Calculated properties

Crystal, Space group, System, Method, Remark, Result, experiment
"ZrO2 + 3.12 at.% Y + 3.12 at.% Nb (cation basis), orthorhombic Pbca, antipolar", -, "zero stress, one Zr30YNbO64 special quasirandom structure (SQS)", HSE06 on r2SCAN+rVV10 geometries, not checked against measurements, ΔE relative to the polar Pca2_1 phase -7.1 meV per formula unit, -
gaseous TaCl4(NMe2), -, name: tetrachloro(dimethylamido)tantalum, binary-encounter-Bethe (BEB) theory on Hartree-Fock orbitals with an ωB97M-V threshold, not checked against measurements; Hartree-Fock's electronic state may differ from DFT's, total electron-impact ionization cross section at 70 eV 22.8 Å²; total electron-impact ionization cross section at 100 eV 22.2 Å²; total electron-impact ionization cross section at 200 eV 17.5 Å²; total electron-impact ionization cross section at 500 eV 10.2 Å²; total electron-impact ionization cross section at 1000 eV 6.19 Å², -
gas-phase reaction Nb(NtBu)Et3 → Nb(NtBu)Et2 + Et, -, -, CCSD(T)//PBE0-D3(BJ), not checked against measurements, ΔH_diss(298 K) of the bond 272.8 kJ mol⁻¹, -
"the aqueous conversion of [Sb(C6H6O7)(OH)] (distorted seesaw, singlet, ligand bound by 1 alcohol O and 2 carboxyl O, protonated at carboxyl O ×2) to [Sb(C6H6O7)(OH)(H2O)] (seesaw, singlet, ligand bound by 1 alcohol O and 1 carboxyl O, protonated at carboxyl O ×2)", -, "balanced by liquid water; ligand, in any protonation state: citrate", PBE0-D3(BJ)/SMD//B3LYP-D4 with no outer waters, not checked against measurements, standard Gibbs energy change at 25 °C 11.2 kJ mol⁻¹, -
the gas-phase reaction CH3CH(CH3)NC(CH3)NC(CH3)CH3 → CH3CHNC(CH3)NC(CH3)CH3 + CH3, -, -, a collision-limit estimate on ωB97M-V//PBE0-D3(BJ) with Lindemann falloff, not checked against measurements, "log k upper limit (base 10, k in s⁻¹) at 300 °C and 100 Pa N2 -9.3", -
cyclo[CH(SiCl2)CHCHCHCH] adsorbed on Si-terminated PtSi(011) (axes b < a < c), -, -, rev-vdW-DF2, -, "total net Bader charge summed over the adsorbate atoms -0.86 e; work-function difference between the surface with and without the adsorbate, one adsorbate per 1.58 nm² -0.20 eV; highest adsorbate normal-mode frequency (harmonic approximation) 3103 cm⁻¹", -
rutile NiF2, P42/mnm, -, optB88-vdW//rev-vdW-DF2, not checked against measurements; open d shells are described poorly without a U, ΔE_f -1.89 eV atom⁻¹, formation enthalpy -651.5 kJ/mol (298 K)
gas-phase reaction Al(dmap)Cl2 → AlCl2 + dmap, -, dmap: 1-dimethylamino-2-propoxide, a collision-limit estimate on CCSD(T)//PBE0-D3(BJ) with Lindemann falloff, not checked against measurements, "log k upper limit (base 10, k in s⁻¹) at 300 °C and 100 Pa N2 -35.3", -
gas-phase reaction InH2(NEt2) → InH3 + EtN=CHMe, -, -, CCSD(T)//PBE0-D3(BJ), not checked against measurements, ΔH(298 K) of reaction 94.7 kJ mol⁻¹, -
gaseous BCl2(NEt2), -, -, PBE0-D3(BJ), -, B-Cl bond length (central atom to ligand) 1.770 angstrom; B-N bond length (central atom to ligand) 1.385 angstrom; intrinsic atomic orbital charge on the central B 0.21 e; central-atom B charge from Bader charge analysis 2.11 e, -
cubic CoSi, "P2_13, #198", "interstitial O atom, most favorable position, O surrounded by 2 Si and 2 Co atoms, with respect to O in gaseous O2", PBEsol on rescaled r2SCAN geometries, not checked against measurements, E_sol (no ZPE) 1.17 eV; energy of solution corrected for zero-point vibrations using r2SCAN frequencies 1.24 eV, -
wurtzite GaN with 6.25% Mg and 2.08% W on the cation sublattice, -, "zero stress, one Ga44Mg3WN48 special quasirandom structure (SQS)", r²SCAN, not checked against measurements, kt² 1.7 %, -